Computed values

When electrons in HgC4N2H4Br2 (C2/m) is calculated with r2SCAN+SOC, the thermoelectric power (TEP) at 900 K with doping of 1e+18 per cubic centimetre is -711 μV K⁻¹, the thermoelectric power (TEP) at 900 K with doping of 1e+19 per cubic centimetre is -513 μV K⁻¹, the thermoelectric power (TEP) at 900 K with doping of 1e+20 per cubic centimetre is -316 μV K⁻¹ and the thermoelectric power (TEP) at 900 K with doping of 1e+21 per cubic centimetre is -131 μV K⁻¹. We ran r2SCAN+rVV10 on monoclinic Pd1 S3 Si1 (C2/m, No. 12) (evaluated at temperature T = 300 K) and found that its upper cut-off frequency enclosing 50% of the integrated spectral thermal conductivity κ(ω) is 76 cm⁻¹ and its upper cut-off frequency enclosing 90% of the integrated spectral thermal conductivity κ(ω) is 192 cm⁻¹. We ran r2SCAN+rVV10 on monoclinic Cu(HSeO3)2·2H2O (P21/c, No. 14) and found that its rms displacement of Cu along the a axis at 298 K is 0.114 Å, its root-mean-square displacement of copper atoms along b at 298 K is 0.124 Å, its r.m.s. amplitude of thermal vibration of Cu along the c-axis at T = 298 K is 0.092 Å, its rms displacement of H along the a axis at 298 K is 0.184 Å, its root-mean-square displacement of hydrogen atoms along b at 298 K is 0.182 Å and its r.m.s. amplitude of thermal vibration of H along the c-axis at T = 298 K is 0.169 Å. We ran HSE06+SOC on mobile holes (h⁺) in monoclinic Au1 Ga5 Te8 (C2, No. 5) and found that its thermoelectric power (TEP) at 900 K with doping of 1e+18 per cubic centimetre is -65 μV K⁻¹, its thermoelectric power (TEP) at 900 K with doping of 1e+19 per cubic centimetre is 334 μV K⁻¹, its thermoelectric power (TEP) at 900 K with doping of 1e+20 per cubic centimetre is 234 μV K⁻¹ and its thermoelectric power (TEP) at 900 K with doping of 1e+21 per cubic centimetre is 74 μV K⁻¹. When monoclinic sodium trithiocarbonate (C2/c, No. 15) is calculated with r²SCAN, the F_vib(50 K) is 50 meV/atom, the F_vib(100 K) is 46 meV/atom, the F_vib(200 K) is 28 meV/atom, the F_vib(298 K) is 0.0 meV/atom, the F_vib(600 K) is -123 meV/atom and the F_vib(1000 K) is -342 meV/atom. We ran r2SCAN+U on orthorhombic O5 U1 V1 (Pbcm, No. 57) and found that its energy above the ground-state hull is 0.0 meV/atom and its volumetric mass density is 6.63 g/cm^3. Experimentally, it has a density of 6.71 g/cm³ (single crystal, X-ray diffraction). When MnP-type zirconium monotelluride is calculated with r²SCAN, the a-axis resistivity at room temperature is 73 micro-ohm cm, the b-axis resistivity at room temperature is 70 micro-ohm cm and the resistivity ρc at room temperature is 110 micro-ohm cm. We ran HSE06+SOC on mobile holes (h⁺) in cubic Ca2 H6 Ru1 (Fm-3m, No. 225) (remark: The holes are so heavy that they may hop rather than move in bands, which the calculation assumes) and found that its thermoelectric power (TEP) at 900 K with doping of 1e+18 per cubic centimetre is 944 μV K⁻¹, its thermoelectric power (TEP) at 900 K with doping of 1e+19 per cubic centimetre is 746 μV K⁻¹, its thermoelectric power (TEP) at 900 K with doping of 1e+20 per cubic centimetre is 547 μV K⁻¹ and its thermoelectric power (TEP) at 900 K with doping of 1e+21 per cubic centimetre is 350 μV K⁻¹. We ran r²SCAN on langasite-type La3Zn3Ge2SbO14 and found that its ordinary refractive index is 1.927 and its refractive index for polarisation parallel to the c-axis is 1.939. We ran r2SCAN+rVV10 on nevskite (bismuth monoselenide) (P-3m1, No. 164) and found that its (s11 + s12) at T = 0 K is 13.5 1/TPa, its elastic compliance S13 at 0 K is -9.35 1/TPa and its elastic compliance S33 at 0 K is 42.3 1/TPa. We ran r2SCAN and r2SCAN+rVV10 on orthorhombic Ba2 Hg1 S5 (Pnma, No. 62) and found that its ion-clamped dielectric constant is 4.99, its lattice contribution to the permittivity ε_latt is 3.89, its RI is 2.23, its birefringence Δn is 0.124, its sub-bandgap reflectance is 0.145 and its electronic dipole polarizability is 29.8 Å³ per formula unit. When orthorhombic K2 P2 Si1 (Ibam, No. 72) is calculated with r2SCAN+rVV10 and r2SCAN, the position of the strongest Raman peak is 164 cm⁻¹, the percentage of the total Raman spectral area in the strongest line is 32, the differential Raman cross section per unit volume of the strongest line is 430 ×10⁻⁹ per cm per sr, the total Raman efficiency S_tot is 1400 ×10⁻⁹ per cm per sr and the directionally averaged high-frequency permittivity is 5.03.